Computed values

| Compound | Symmetry | Case | Functional | Remark | Formation energy from the elements [eV atom⁻¹] |
|---|---|---|---|---|---|
| WMo2S3Se3 | Cm | sheet, 1L | PBE+D3(BJ) | - | -0.7 |
| NbAs | I41md | - | r²SCAN | doubtful: it includes the strain energy of another functional's geometry | -0.8 |
| TiGeSi | C2/c | - | r²SCAN | doubtful: it includes the strain energy of another functional's geometry | -0.4 |
| TiTa2N3 | I4/mmm | - | GGA-PBEsol | - | -1.4 |
| ordered W0.5Mo0.5S2 | Cm | - | LDA | - | -1.2 |
| Co3Ag3Cu3In2Pd | P3m1 | - | MACE-MPA-0 (machine-learned potential) | - | 0.2 |
| Zn8S4Se3Te | Pm | - | GGA-PBE | - | -0.7 |
| Mn2NbVO7 | Cm | - | GGA-PBE | doubtful: it includes the strain energy of another functional's geometry | -2.1 |
| Pb2Sn4S3Se3 | Pm | - | GGA-PBEsol | doubtful: it includes the strain energy of another functional's geometry | -0.5 |
| SnGeSi6O16 | C2/m | - | revPBE | doubtful: it includes the strain energy of another functional's geometry | -2.1 |
| H3OF | Pnma | - | SevenNet-0+D3(BJ) (machine-learned potential) | - | -1.4 |
| Hf2Ti2C3N | R3m | - | PET-OMAD-S (machine-learned potential) | - | -1.2 |
| ordered Mg0.25Hg0.75S | P3m1 | - | GGA-PBEsol | - | -0.5 |
| Ca2Au2Pb | P4/mbm | - | GGA-PBEsol | - | -0.7 |
| GeSi4C | Imm2 | - | LDA | doubtful: it includes the strain energy of another functional's geometry | 0.3 |
| NiFe | P-6m2 | - | GGA-PBEsol | - | 0.0 |
| IrPt | Pmmn | - | MACE-MPA-0 (machine-learned potential) | - | 0.1 |
| Co4Al3Ga | Im-3m | - | GGA-PBE | - | -0.5 |
| Hf2Ti4SiGeO16 | I222 | - | MACE-MPA-0 (machine-learned potential) | - | -3.1 |
| Re2WMoTe8 | Pm | - | PBE+D3(BJ) | - | -0.1 |
| Al3InAsSb3 | R3m | - | r²SCAN | - | -0.3 |
| Ca2Pd3AuSi4 | C222 | - | PET-MAD-S 1.6 (machine-learned potential) | - | -0.7 |
| Fe2Ni4LiZnAl4 | Pm | - | MACE-MPA-0 (machine-learned potential) | - | -0.4 |
| HfTiGe2O8 | I-4m2 | - | WC | - | -2.6 |
| InGaAsBi | R3m | - | PET-OMat-S+D3(BJ) (machine-learned potential) | - | 0.0 |
| InTaO4 | Cmc2_1 | - | GGA-PBEsol | - | -2.3 |
| YGaO3 | R3c | - | GGA-PBEsol | doubtful: it includes the strain energy of another functional's geometry | -2.8 |
| ReTe2 | Pa-3 | - | GGA-PBE | doubtful: it includes the strain energy of another functional's geometry | 0.4 |
| BaPbSr2Hf4O12 | P4/mmm | - | SevenNet-l3i5+D3(BJ) (machine-learned potential) | - | -3.2 |
| ZnCd2Sn3O6 | Cm | - | SevenNet-l3i5+D3(BJ) (machine-learned potential) | - | -1.2 |
| GeSSe | P3m1 | sheet, 1L | r²SCAN+D3(BJ) | - | -0.2 |
| BaSrZrTiO6 | Pm | - | MACE-MPA-0 (machine-learned potential) | - | -3.3 |